First-principles data

rVV10 gives C5H5ClIAs (space group P21/m) (at 2 GPa) (remark: doubtful) an electron effective mass of 1.44 mₑ.